Relaxed structures from a DFT study of W on Si's site at the C core of the Frank partial of vacancy type in SiC (P63mc)

They can include metastable forms and reference structures, such as a clean host or a free molecule. Learned potentials proposed many of the starting structures, and made any amorphous part.

The defect in the dipole's cell (C360Si359W), relaxed in r2SCAN with forces of up to 0.21 eV/Å left:
720
Lattice="15.9459 -19.0004 0.0069 16.0182 19.0004 0.1043 0 0 12.3107" pbc="T T T"
Si 21.264 -10.889 0.046
Si 19.474 -8.436 0.048
C 14.196 -6.482 0.044
C 10.676 -3.665 0.038
C 21.252 -9 0.052
C 19.482 -6.548 0.071
Si 15.983 -5.926 0.066
Si 21.237 -5.868 0.075
C 16.034 -4.055 0.103
C 21.256 -4.002 0.095
Si 17.8 -3.437 0.11
Si 12.571 -3.328 0.097
C 9.013 2.819 0.136
Si 21.252 3.992 0.148
C 10.692 5.589 0.122
Si 7.117 5.738 0.072
C 16.012 5.928 0.126
C 21.278 5.853 0.106
Si 12.459 6.366 0.124
Si 17.772 6.571 0.117
C 7.126 7.647 0.068
C 12.468 8.246 0.1
C 17.768 8.463 0.091
Si 10.66 8.674 0.09
Si 15.991 9.076 0.092
C 10.662 10.557 0.067
C 17.885 -1.564 0.151
C 12.837 -1.505 0.194
W 10.88 -1.181 0.177
Si 16.146 -0.934 0.163
Si 21.365 -0.914 0.152
C 16.135 0.93 0.197
Si 14.4 1.55 0.214
Si 19.546 1.551 0.225
C 14.299 3.407 0.168
C 19.497 3.422 0.158
Si 10.744 3.726 0.163
Si 16.037 4.055 0.157
C 11.088 0.832 0.317
C 21.282 0.916 0.306
Si 9.246 0.966 0.454
Si 6.33 0.24 1.233
C 4.475 -0.358 1.344
C 25.259 0.462 1.344
C 7.975 -3.318 1.39
C 2.618 -2.902 1.442
Si 4.446 -2.308 1.416
Si 0.783 0.324 1.423
C 16.779 -16.752 1.468
C 18.615 -14.2 1.521
C 13.232 -14.034 1.498
Si 15.03 -13.485 1.512
C 15.04 -11.566 1.541
C 9.731 -11.092 1.514
Si 13.285 -10.816 1.533
C 13.264 -8.922 1.55
C 7.944 -8.379 1.496
Si 11.512 -8.131 1.529
C 11.517 -6.242 1.54
C 6.158 -5.675 1.472
Si 7.964 -5.214 1.452
Si 24.233 -1.105 1.539
C 30.887 -0.306 1.535
Si 27.185 0.533 1.477
C 6.344 2.288 1.483
Si 2.661 2.878 1.47
Si 20.404 -13.519 1.55
C 20.4 -11.59 1.576
Si 18.606 -10.996 1.562
C 18.598 -9.096 1.58
C 23.925 -8.753 1.602
Si 16.83 -8.455 1.575
Si 22.119 -8.31 1.596
C 16.845 -6.565 1.601
C 22.119 -6.441 1.61
Si 18.612 -5.937 1.613
Si 13.34 -5.825 1.585
Si 23.866 -5.715 1.601
C 18.65 -4.064 1.642
C 13.402 -3.975 1.635
C 23.846 -3.894 1.598
Si 20.401 -3.405 1.642
Si 9.791 -2.96 1.642
Si 25.499 -2.979 1.592
C 29.106 -2.935 1.565
C 27.365 2.524 1.56
Si 29.186 3.029 1.573
Si 8.047 3.291 1.641
Si 23.88 3.803 1.576
C 8.032 5.205 1.62
C 23.934 5.65 1.587
Si 25.755 6.009 1.598
Si 20.416 6.51 1.643
C 9.797 7.973 1.631
Si 7.982 8.368 1.608
C 15.123 8.42 1.636
C 20.417 8.391 1.621
Si 23.994 8.731 1.605
Si 13.329 8.937 1.633
Si 18.654 9.077 1.625
C 13.318 10.837 1.609
C 18.638 10.975 1.606
Si 11.509 11.294 1.603
Si 22.199 11.418 1.599
Si 16.855 11.632 1.604
C 11.494 13.21 1.589
C 16.835 13.554 1.582
Si 13.214 14.085 1.58
Si 18.632 14.173 1.574
Si 14.967 16.754 1.553
Si 15.191 -3.411 1.651
C 15.31 -1.55 1.715
C 20.499 -1.545 1.685
Si 18.741 -0.937 1.696
Si 16.967 1.563 1.736
C 11.684 3.303 1.714
C 16.901 3.439 1.699
C 22.095 3.361 1.691
Si 13.414 3.982 1.703
Si 18.646 4.056 1.693
C 13.373 5.835 1.668
C 18.643 5.932 1.659
Si 9.779 6.088 1.651
Si 15.126 6.533 1.661
Si 13.591 -0.897 1.752
C 13.583 0.937 1.77
C 18.704 0.928 1.754
Si 11.832 1.484 1.826
Si 22.172 1.516 1.883
C 9.744 -1.147 1.956
C 8.677 -0.017 2.123
C 7.222 -0.521 2.653
Si 24.48 1.277 2.83
Si 7.175 -2.497 2.893
Si 3.556 0.305 2.919
C 14.038 -16.69 3.003
Si 15.871 -16.096 3.013
C 15.912 -14.17 3.046
Si 12.382 -13.292 3.041
Si 8.846 -7.837 3.034
C 8.831 -5.937 3.009
Si 5.308 -4.943 3.003
C 5.337 -3 2.965
C 1.709 -0.325 2.953
C 28.057 -0.269 3.038
C 3.582 2.237 3.001
Si 5.401 2.91 3.031
Si 17.711 -13.555 3.063
C 17.716 -11.636 3.093
C 12.383 -11.378 3.067
Si 15.941 -10.966 3.085
Si 21.264 -10.888 3.123
Si 10.637 -10.559 3.055
C 15.935 -9.071 3.106
C 21.252 -9 3.13
C 10.6 -8.665 3.062
Si 14.177 -8.36 3.096
Si 19.474 -8.436 3.126
Si 24.797 -8.046 3.142
C 14.196 -6.482 3.122
C 19.482 -6.548 3.149
C 24.799 -6.174 3.139
Si 15.984 -5.927 3.144
Si 10.657 -5.551 3.08
Si 26.52 -5.272 3.134
C 10.713 -3.685 3.139
Si 22.994 -3.319 3.136
C 26.493 -3.342 3.128
Si 28.156 -2.335 3.099
C 23.161 -1.422 3.11
Si 29.957 0.357 3.071
C 24.7 3.096 3.093
Si 26.544 3.329 3.11
C 5.381 4.871 3.083
C 26.602 5.252 3.133
Si 7.118 5.74 3.147
Si 23.076 6.334 3.137
C 7.127 7.648 3.144
C 23.077 8.209 3.142
C 10.662 10.558 3.144
C 21.302 10.849 3.141
C 15.972 10.98 3.147
Si 14.172 11.55 3.143
Si 19.536 11.588 3.14
C 14.143 13.492 3.122
C 19.523 13.508 3.117
Si 15.924 14.187 3.117
C 15.897 16.117 3.094
Si 17.72 16.75 3.083
Si 21.237 -5.868 3.152
C 16.036 -4.058 3.182
C 21.256 -4.002 3.172
Si 17.801 -3.437 3.189
Si 12.546 -3.321 3.172
C 17.891 -1.564 3.234
Si 16.155 -0.932 3.249
Si 21.366 -0.914 3.23
C 8.994 2.887 3.219
C 14.302 3.414 3.249
C 19.497 3.423 3.236
Si 10.739 3.746 3.24
Si 21.252 3.992 3.225
Si 16.039 4.058 3.235
C 10.693 5.603 3.199
C 16.013 5.931 3.204
C 21.278 5.853 3.184
Si 12.46 6.372 3.201
Si 17.773 6.572 3.195
C 12.469 8.25 3.177
C 17.768 8.464 3.169
Si 10.66 8.676 3.167
Si 21.321 8.959 3.154
Si 15.991 9.077 3.17
C 12.683 -1.497 3.262
Si 10.956 -0.87 3.336
C 16.137 0.933 3.278
Si 14.402 1.558 3.297
Si 19.547 1.552 3.303
C 11.033 0.918 3.39
C 21.283 0.916 3.384
Si 9.216 1.06 3.518
Si 6.33 0.236 4.312
C 4.477 -0.356 4.429
C 25.259 0.462 4.422
C 16.779 -16.752 4.546
C 6.162 -5.669 4.55
Si 7.967 -5.214 4.532
C 7.993 -3.308 4.476
C 2.619 -2.901 4.52
Si 4.448 -2.305 4.493
Si 0.783 0.324 4.502
Si 2.661 2.878 4.548
C 18.616 -14.2 4.599
C 13.232 -14.034 4.576
Si 15.03 -13.485 4.589
Si 20.405 -13.519 4.629
C 15.041 -11.566 4.618
C 9.731 -11.091 4.59
Si 18.607 -10.996 4.64
Si 13.285 -10.817 4.61
C 13.264 -8.924 4.627
C 7.944 -8.379 4.573
Si 11.513 -8.137 4.608
C 11.518 -6.253 4.621
C 29.106 -2.935 4.643
Si 24.233 -1.105 4.616
C 30.887 -0.306 4.613
Si 27.185 0.533 4.554
C 6.344 2.289 4.564
C 27.365 2.524 4.638
Si 14.967 16.755 4.63
C 20.4 -11.589 4.654
C 18.598 -9.097 4.658
C 23.924 -8.752 4.68
Si 16.83 -8.455 4.653
Si 22.118 -8.309 4.674
C 16.846 -6.567 4.679
C 22.118 -6.441 4.688
Si 18.612 -5.938 4.691
Si 13.339 -5.823 4.662
Si 23.866 -5.714 4.678
C 18.652 -4.065 4.72
C 13.401 -3.974 4.707
C 23.846 -3.894 4.675
Si 15.186 -3.415 4.725
Si 20.402 -3.406 4.72
Si 9.812 -2.998 4.679
Si 25.499 -2.98 4.669
Si 29.186 3.029 4.651
Si 8.035 3.317 4.724
Si 23.88 3.804 4.654
C 8.026 5.223 4.705
C 23.934 5.651 4.664
C 13.374 5.841 4.746
C 18.644 5.933 4.737
Si 25.755 6.01 4.675
Si 9.778 6.093 4.73
Si 15.128 6.536 4.739
Si 20.417 6.511 4.721
C 9.797 7.977 4.71
Si 7.981 8.369 4.687
C 15.123 8.422 4.714
C 20.417 8.393 4.698
Si 23.994 8.73 4.681
Si 13.329 8.939 4.711
Si 18.655 9.078 4.702
C 13.318 10.838 4.687
C 18.639 10.977 4.683
Si 11.509 11.294 4.681
Si 22.2 11.421 4.676
Si 16.855 11.633 4.681
C 11.494 13.21 4.667
C 16.837 13.555 4.659
Si 13.214 14.086 4.658
Si 18.634 14.174 4.651
C 15.283 -1.55 4.776
C 20.501 -1.545 4.764
Si 13.554 -0.91 4.802
Si 18.745 -0.936 4.775
C 13.575 0.93 4.839
C 18.706 0.929 4.833
Si 16.969 1.565 4.814
C 11.686 3.323 4.791
C 16.902 3.441 4.778
C 22.096 3.362 4.768
Si 13.416 3.992 4.781
Si 18.647 4.057 4.771
C 9.944 -1.172 4.909
Si 11.834 1.51 4.895
Si 22.173 1.516 4.961
C 8.763 -0.065 5.146
C 7.273 -0.549 5.699
Si 24.481 1.277 5.907
C 5.339 -3.001 6.041
Si 7.173 -2.504 5.971
C 1.71 -0.324 6.032
Si 3.557 0.305 5.998
C 14.038 -16.69 6.08
Si 15.871 -16.096 6.09
C 15.912 -14.171 6.124
Si 17.711 -13.555 6.141
Si 12.382 -13.293 6.119
C 12.383 -11.379 6.145
Si 10.637 -10.562 6.133
C 10.6 -8.67 6.141
Si 8.845 -7.843 6.112
C 8.831 -5.943 6.089
Si 5.309 -4.945 6.081
C 28.057 -0.269 6.116
Si 29.956 0.357 6.149
C 3.582 2.238 6.08
Si 5.401 2.909 6.11
C 17.716 -11.636 6.171
Si 15.942 -10.967 6.163
Si 21.263 -10.887 6.202
C 15.935 -9.071 6.184
C 21.252 -8.999 6.208
Si 14.178 -8.361 6.174
Si 19.473 -8.436 6.204
Si 24.797 -8.046 6.22
C 14.196 -6.483 6.199
C 19.482 -6.548 6.226
C 24.799 -6.174 6.216
Si 15.983 -5.928 6.22
Si 21.237 -5.868 6.23
Si 10.66 -5.566 6.161
Si 26.52 -5.272 6.212
C 10.71 -3.704 6.208
Si 22.995 -3.319 6.214
C 26.493 -3.342 6.205
Si 28.156 -2.335 6.177
C 23.163 -1.422 6.188
C 24.7 3.096 6.171
Si 26.544 3.329 6.187
C 5.381 4.871 6.162
C 26.602 5.252 6.21
Si 7.115 5.746 6.23
Si 23.076 6.334 6.215
C 7.126 7.652 6.226
C 23.077 8.208 6.219
C 17.768 8.464 6.246
Si 10.659 8.677 6.246
Si 21.321 8.959 6.231
Si 15.991 9.078 6.247
C 10.662 10.558 6.223
C 21.302 10.85 6.218
C 15.972 10.98 6.225
Si 14.172 11.55 6.221
Si 19.536 11.588 6.217
C 14.144 13.492 6.2
C 19.524 13.508 6.195
Si 15.924 14.187 6.194
C 15.897 16.117 6.172
Si 17.72 16.751 6.16
C 16.035 -4.058 6.257
C 21.257 -4.002 6.25
Si 17.8 -3.437 6.265
Si 12.55 -3.332 6.251
C 17.881 -1.564 6.306
C 12.696 -1.507 6.341
Si 16.141 -0.934 6.316
Si 21.368 -0.914 6.307
C 8.991 2.865 6.286
C 14.3 3.411 6.324
C 19.498 3.423 6.314
Si 10.738 3.742 6.319
Si 21.253 3.993 6.303
Si 16.038 4.058 6.312
C 10.69 5.601 6.279
C 16.013 5.93 6.282
C 21.278 5.853 6.261
Si 12.459 6.373 6.279
Si 17.773 6.572 6.272
C 12.468 8.251 6.255
Si 10.987 -0.86 6.387
C 16.133 0.932 6.351
Si 14.397 1.553 6.367
Si 19.549 1.553 6.38
C 11.051 0.927 6.459
C 21.284 0.916 6.461
Si 9.228 1.027 6.569
Si 6.353 0.23 7.385
C 4.488 -0.357 7.502
C 25.259 0.462 7.499
C 16.779 -16.752 7.624
C 6.161 -5.672 7.628
Si 7.966 -5.222 7.61
C 7.992 -3.315 7.553
C 2.62 -2.901 7.596
Si 4.448 -2.306 7.569
Si 0.783 0.324 7.579
Si 27.185 0.533 7.632
C 6.348 2.284 7.641
Si 2.661 2.878 7.626
C 18.615 -14.2 7.677
C 13.232 -14.034 7.653
Si 15.03 -13.486 7.667
Si 20.404 -13.519 7.707
C 15.041 -11.567 7.696
C 20.4 -11.59 7.732
C 9.731 -11.093 7.669
Si 18.607 -10.997 7.718
Si 13.285 -10.818 7.688
C 18.598 -9.097 7.736
C 13.265 -8.926 7.705
Si 16.83 -8.456 7.73
C 7.943 -8.383 7.651
Si 11.513 -8.143 7.687
C 11.519 -6.262 7.701
Si 13.34 -5.829 7.74
Si 9.812 -3.008 7.737
Si 25.499 -2.98 7.748
C 29.106 -2.935 7.721
Si 24.233 -1.105 7.694
C 30.887 -0.306 7.691
C 27.365 2.524 7.716
Si 29.186 3.029 7.728
Si 23.88 3.804 7.732
C 23.934 5.65 7.742
C 11.494 13.21 7.745
C 16.836 13.555 7.737
Si 13.214 14.086 7.736
Si 18.633 14.174 7.728
Si 14.967 16.755 7.708
C 23.924 -8.753 7.758
Si 22.118 -8.309 7.752
C 16.845 -6.567 7.756
C 22.119 -6.441 7.766
Si 18.612 -5.938 7.768
Si 23.866 -5.714 7.756
C 18.651 -4.065 7.796
C 13.4 -3.98 7.787
C 23.846 -3.894 7.753
Si 15.187 -3.417 7.801
Si 20.402 -3.406 7.797
C 20.501 -1.545 7.838
Si 18.744 -0.937 7.847
Si 8.038 3.304 7.797
C 22.096 3.361 7.846
Si 18.647 4.057 7.848
C 8.029 5.213 7.782
C 13.373 5.839 7.823
C 18.643 5.932 7.814
Si 25.755 6.009 7.753
Si 9.778 6.09 7.81
Si 15.127 6.535 7.816
Si 20.417 6.51 7.798
C 9.797 7.975 7.789
Si 7.982 8.368 7.766
C 15.123 8.421 7.791
C 20.417 8.392 7.774
Si 23.994 8.728 7.76
Si 13.329 8.938 7.789
Si 18.655 9.078 7.78
C 13.318 10.838 7.764
C 18.639 10.976 7.76
Si 11.509 11.294 7.759
Si 22.199 11.417 7.754
Si 16.855 11.633 7.759
C 15.287 -1.553 7.852
C 9.945 -1.178 7.921
Si 13.561 -0.914 7.873
C 13.578 0.927 7.916
C 18.705 0.928 7.907
Si 16.969 1.564 7.888
C 11.685 3.317 7.872
C 16.902 3.44 7.854
Si 13.415 3.989 7.858
Si 11.838 1.504 7.973
Si 22.172 1.516 8.039
C 8.766 -0.07 8.212
C 7.28 -0.562 8.776
Si 7.166 -2.518 9.049
Si 24.48 1.277 8.986
C 5.333 -3.005 9.116
C 1.712 -0.324 9.108
Si 3.56 0.305 9.072
C 14.038 -16.69 9.158
Si 15.87 -16.096 9.168
C 15.911 -14.171 9.201
Si 17.711 -13.555 9.218
Si 12.382 -13.293 9.197
C 17.715 -11.636 9.249
C 12.383 -11.379 9.223
Si 15.941 -10.967 9.241
Si 10.637 -10.564 9.212
C 10.6 -8.672 9.221
Si 8.844 -7.848 9.19
C 8.829 -5.95 9.167
Si 10.659 -5.574 9.237
Si 5.304 -4.949 9.159
C 28.056 -0.269 9.194
Si 29.956 0.357 9.226
C 3.584 2.237 9.157
Si 5.403 2.906 9.187
C 24.7 3.096 9.249
C 5.381 4.868 9.24
C 15.897 16.117 9.249
Si 17.72 16.75 9.237
Si 21.264 -10.889 9.28
C 15.935 -9.071 9.262
C 21.253 -9 9.286
Si 14.178 -8.362 9.252
Si 19.474 -8.436 9.281
Si 24.798 -8.046 9.298
C 14.197 -6.484 9.278
C 19.482 -6.548 9.304
C 24.8 -6.174 9.294
Si 15.984 -5.929 9.298
Si 21.237 -5.868 9.308
Si 26.52 -5.272 9.29
C 16.036 -4.059 9.334
C 21.256 -4.002 9.328
C 10.709 -3.707 9.269
Si 17.801 -3.438 9.341
Si 12.549 -3.335 9.328
Si 22.994 -3.319 9.291
C 26.493 -3.342 9.283
Si 28.156 -2.335 9.255
C 23.16 -1.422 9.265
Si 26.544 3.329 9.265
C 26.601 5.252 9.288
Si 7.118 5.737 9.309
C 21.278 5.853 9.339
Si 23.076 6.333 9.293
Si 17.772 6.571 9.35
C 7.127 7.646 9.304
C 12.468 8.248 9.333
C 23.077 8.208 9.298
C 17.768 8.463 9.324
Si 10.659 8.675 9.324
Si 21.32 8.957 9.309
Si 15.991 9.076 9.325
C 10.662 10.557 9.301
C 21.3 10.845 9.294
C 15.972 10.98 9.302
Si 14.172 11.55 9.299
Si 19.534 11.586 9.295
C 14.144 13.492 9.278
C 19.521 13.506 9.272
Si 15.924 14.187 9.272
C 17.89 -1.565 9.379
C 12.694 -1.512 9.413
Si 10.976 -0.887 9.415
Si 16.155 -0.933 9.386
Si 21.365 -0.914 9.384
C 16.138 0.931 9.426
Si 14.403 1.552 9.441
C 8.995 2.857 9.361
C 14.301 3.409 9.399
C 19.497 3.422 9.391
Si 10.74 3.737 9.4
Si 21.252 3.992 9.381
Si 16.038 4.057 9.389
C 10.691 5.595 9.358
C 16.013 5.929 9.359
Si 12.459 6.369 9.358
C 11.052 0.897 9.539
C 21.282 0.916 9.539
Si 19.546 1.552 9.457
Si 9.238 1.024 9.64
Si 6.343 0.229 10.466
C 7.957 -3.349 10.623
Si 4.445 -2.309 10.646
C 4.483 -0.359 10.578
C 25.258 0.462 10.577
C 16.779 -16.752 10.701
C 13.232 -14.034 10.731
Si 15.03 -13.485 10.744
C 9.731 -11.093 10.747
C 7.943 -8.382 10.731
C 6.148 -5.685 10.706
Si 7.951 -5.241 10.687
C 2.618 -2.903 10.673
Si 0.782 0.324 10.656
Si 27.184 0.533 10.71
C 6.348 2.28 10.72
Si 2.661 2.878 10.703
C 18.615 -14.2 10.754
Si 20.404 -13.519 10.784
C 15.041 -11.567 10.774
C 20.399 -11.59 10.809
Si 18.606 -10.996 10.795
Si 13.285 -10.817 10.766
C 18.598 -9.096 10.813
C 13.265 -8.925 10.784
C 23.925 -8.754 10.836
Si 16.83 -8.455 10.808
Si 22.119 -8.31 10.83
Si 11.513 -8.139 10.766
C 16.845 -6.566 10.834
C 22.119 -6.441 10.843
C 11.518 -6.255 10.781
Si 18.612 -5.937 10.846
Si 13.338 -5.829 10.818
Si 23.866 -5.715 10.834
C 23.846 -3.894 10.831
Si 9.774 -3.047 10.769
Si 25.499 -2.979 10.825
C 29.106 -2.935 10.798
C 9.773 -1.218 10.839
Si 24.232 -1.105 10.772
C 30.887 -0.306 10.768
C 27.365 2.524 10.794
Si 29.186 3.029 10.806
Si 23.88 3.803 10.809
C 23.934 5.65 10.82
Si 25.755 6.008 10.832
Si 7.982 8.367 10.843
Si 23.993 8.728 10.839
C 13.318 10.837 10.842
C 18.638 10.975 10.838
Si 11.509 11.293 10.836
Si 22.194 11.411 10.833
Si 16.855 11.632 10.836
C 11.494 13.209 10.822
C 16.835 13.554 10.814
Si 13.214 14.085 10.813
Si 18.632 14.172 10.807
Si 14.967 16.754 10.785
C 18.65 -4.064 10.875
C 13.399 -3.977 10.861
Si 15.192 -3.414 10.877
Si 20.401 -3.406 10.875
C 15.31 -1.554 10.917
C 20.499 -1.545 10.917
Si 13.593 -0.908 10.929
Si 18.741 -0.937 10.927
Si 8.046 3.285 10.881
C 11.685 3.295 10.948
C 16.901 3.438 10.932
C 22.095 3.361 10.924
Si 13.413 3.979 10.935
Si 18.646 4.056 10.926
C 8.032 5.2 10.863
C 13.372 5.832 10.9
C 18.643 5.932 10.892
Si 9.779 6.086 10.888
Si 15.126 6.532 10.894
Si 20.416 6.51 10.876
C 9.797 7.971 10.867
C 15.122 8.419 10.869
C 20.417 8.391 10.853
Si 13.328 8.937 10.867
Si 18.654 9.077 10.858
C 13.59 0.925 10.989
C 18.704 0.927 10.986
Si 16.967 1.562 10.967
Si 11.842 1.47 11.06
Si 22.172 1.516 11.117
C 8.742 -0.099 11.313
C 7.256 -0.57 11.862
Si 7.159 -2.53 12.13
Si 3.555 0.304 12.15
Si 24.48 1.277 12.063
C 14.038 -16.69 12.236
Si 15.871 -16.096 12.245
C 8.831 -5.938 12.243
Si 5.302 -4.952 12.238
C 5.327 -3.01 12.195
C 1.709 -0.325 12.184
C 3.582 2.237 12.233
C 15.911 -14.171 12.279
Si 17.711 -13.555 12.296
Si 12.382 -13.293 12.275
C 17.715 -11.636 12.326
C 12.383 -11.378 12.3
Si 15.941 -10.967 12.318
Si 10.637 -10.562 12.289
C 15.935 -9.071 12.339
C 10.6 -8.669 12.298
Si 14.178 -8.361 12.33
Si 8.848 -7.84 12.268
Si 10.654 -5.536 12.313
Si 28.156 -2.335 12.332
C 23.16 -1.422 12.343
C 28.057 -0.269 12.271
Si 29.957 0.357 12.304
Si 5.4 2.909 12.265
C 24.7 3.096 12.327
Si 26.544 3.329 12.343
C 5.38 4.87 12.316
Si 15.924 14.187 12.35
C 15.897 16.116 12.327
Si 17.72 16.75 12.315
Si 24.798 -8.046 12.375
C 24.8 -6.175 12.372
Si 26.52 -5.272 12.368
Si 22.994 -3.319 12.369
C 26.493 -3.342 12.361
C 26.601 5.252 12.366
Si 23.076 6.333 12.371
C 23.076 8.208 12.376
Si 21.32 8.957 12.388
C 21.299 10.845 12.376
C 15.972 10.979 12.38
Si 14.172 11.549 12.376
Si 19.533 11.585 12.373
C 14.144 13.491 12.355
C 19.519 13.504 12.351
